We ran HSE06 hybrid DFT on a neutral Li interstitial in Sr2Au2PAs (P-6m2) (24-atom cell) and found that its calculated energy gap between occupied and unoccupied states is 0.000 eV.

When gallium on the silver site (GaAg) in chalcopyrite AgInS2 (I-42d) (1-in-8 replacement) is calculated with r2SCANh, the calculated energy gap between occupied and unoccupied states is 0.509 eV.

We ran HSE06 hybrid DFT on a 2D sheet of ReOF2 (remark: doubtful: the k-points may have missed a band edge, or a crossing of bands) and found that its calculated energy gap between occupied and unoccupied states is 0.050 eV.

When Ge substituting for Ga (site 4 of 4) in CdGa4Bi4S (Cm) (1 in 12) is calculated with GAM, the calculated energy gap between occupied and unoccupied states is 0.000 eV.

When rhenium on the niobium site (ReNb) in monoclinic AlNbO4 (1-in-6 replacement) is calculated with EV93, the calculated energy gap between occupied and unoccupied states is 0.853 eV.

When MgCoF4 (Cmmm) (under +1% of biaxial strain in the (001) plane ({001} on the underlying tetragonal axes)) is calculated with HLE16, the calculated energy gap between occupied and unoccupied states is 0.910 eV.

When iridium on the strontium site (IrSr) in rock-salt SrO (Fm-3m) (1-in-27 replacement) is calculated with HSE06 hybrid DFT, the calculated energy gap between occupied and unoccupied states is 1.482 eV, the net spin magnetisation per cell is 1 Bohr magnetons and the maximum local spin moment is 0.805 Bohr magnetons.

When platinum on the gallium site (PtGa) in wurtzite GaAs (P63mc) (2.78% Pt-doped) is calculated with HSE06 hybrid DFT, the calculated energy gap between occupied and unoccupied states is 0.000 eV.

We ran r2SCAN meta-GGA on niobium on the tungsten site (NbW) in CuWO4 (P21/c) (1-in-4 replacement) (remark: not the ground state) and found that its calculated energy gap between occupied and unoccupied states is 0.000 eV.

When lutetium on the barium site (LuBa) (site 1 of 2) in Ba2ZnO3 (C2/c) (1-in-8 replacement) is calculated with HSE06 hybrid DFT, the calculated energy gap between occupied and unoccupied states is 0.000 eV.

We ran DFT (PBEsol) on indium on the cadmium site (InCd) in ordered Cd0.25Hg0.75Se (I-42m) (1-in-4 replacement) and found that its calculated energy gap between occupied and unoccupied states is 0.000 eV.

We ran rVV10 on antimony on the tellurium site (SbTe) in InGaSTe (P-6m2) (1-in-8 replacement) (remark: doubtful: the moment doesn't fit the electron count, so bands are partly filled on this k-mesh) and found that its calculated energy gap between occupied and unoccupied states is 0.000 eV.